DFT results

## alpha-quartz GeO2 (No. 154), (0001) surface plane, 5.8 Å slab
HSE06@PBE results
calculated min. direct gap: 3.781 eV
observed: bulk GeO2 (hexagonal, quartz type, P3121): band gap 6.6 eV

## ordered GaTe0.5Se0.5 (No. 186)
PET-OMat-S+D3(BJ) (machine-learned potential) results
remark: without LO-TO splitting
highest Γ-point phonon frequency: 286 cm⁻¹

## Ga4TeSe2S (No. 160), substitutional chlorine on the sulfur site (ClS), substituted fraction x = 1/4
PBEsol+D3(BJ) results
remark: doubtful: the moment doesn't fit the electron count, so bands are partly filled on this k-mesh
net μ_spin per cell: 0.693 μ_B
highest spin magnetic moment among all atomic sites: 0.051 μ_B

## lithium scandium indium oxide Li2ScInO4 (No. 119), (1 0 0) surface plane, 10.6 Å slab
HSE06 results
VBM depth below vacuum: 6.1 eV

## Mo-Ir-Cu-Al compound MoIrCuAl6 (No. 107)
LDA results
average DOS within approximately ±0.2 eV of the Fermi level: 0.407 states/eV per atom

## hafnium platinum sulfide HfPtS4 (No. 10), freestanding sheet, 2 ML
PBE+D3(BJ) results
energy of cleavage: 0.3 J/m2

## A15 PtNb3
PBE results
formation energy per atom: -0.4 eV atom⁻¹

## Sc2Sr2CAs2 (No. 187), substitutional phosphorus on the carbon site (PC), substituted fraction x = 1/4
PBEsol results
substitutional energy: -3.3 eV

## ferroelectric LiNbO3 (R3c)
PBE results
static k value: 37
observed: static permittivity 28 (single crystal, along polar axis)

## CrF2 (P21/c)
PBEsol results
shortest interatomic distance: 1.963 Å

## 4H-ZnS (No. 186), (11-20) surface plane, 9.5 Å slab
PBEsol results
average nearest-neighbor distance: 2.274 Å
distance between the top and bottom atomic planes of the slab: 7.866 Å
shortest interatomic distance: 2.231 Å

## SnHfGeSiO8 (Imm2)
PBEsol results
mean Hf–neighbor distance (6 nearest neighbors): 2.048 Å

## hexagonal ReB2, substitutional phosphorus on the boron site (PB), 25% P substitution
PBEsol results
average DOS within approximately ±0.4 eV of the Fermi level: 0.320 states/eV per atom

## In5N2P3 (R3m), (11-20) surface, 5.8 Å film
MACE-MPA-0 (machine-learned potential) results
γ_surf: 0.6 J/m2

## ordered YAl2.5In0.5 (No. 139)
PBE results
formation energy per atom: -0.4 eV atom⁻¹

## BiSb3S3Te3, sheet
HSE06@PBE results
remark: doubtful
electron affinity: 4.5 eV

## ordered Sn0.5Si0.5O2 (No. 31)
PBEsol results
calculated bandgap energy: 2.0 eV

## W2GeSi3 (Amm2), (010) surface, 6.9 Å film
PBE results
electron work function: 4.3 eV

## Re24Ti5 (I-43m), neutral Re-on-Ti antisite (next to 12 Re and 4 Ti), 29-atom cell
PBEsol results
average nearest-neighbor outward relaxation at the defect site: -0.012 Å
maximum host-atom displacement Δr_max: 0.072 Å

## Fe-Co-Ni-Pt compound Fe6Co4NiPt (No. 12)
PBEsol results
crystal density: 10.04 g/cm3
average nearest-neighbor distance: 2.438 Å
cell length a: 7.498 Å
unit cell dimension b: 6.525 Å
cell parameter along the c axis: 5.877 Å
angle between the a and c axes of the conventional cell: 108.4 °

## B2 TiCo (No. 221), (1 1 0) surface plane, 8.4 Å slab
r2SCAN results
remark: doubtful: it includes the strain energy of another functional's geometry
γ_surf: 2.3 J/m2

## RuCoNi (P3m1), Au substituting for Ru, 25% Au
PBE results
cell length a: 2.625 Å
cell parameter along the c axis: 6.257 Å
average distance from the impurity site to the 12 nearest atoms: 2.647 Å
per-atom volume change ΔV/V0: 3.350 %

## SrPtSb (P-6m2), Sn substituting for Sb, under +0.75% of biaxial strain in the (0001) plane (on the ordered crystal's own axes), 12.5% Sn
r2SCAN results
average DOS within approximately ±0.4 eV of the Fermi level: 0.440 states/eV per atom

## Hf2SSe3 (P-3m1), P substituting for S, 1 in 6
LDA results
remark: doubtful: it includes the strain energy of another functional's geometry
substitutional energy: 2.3 eV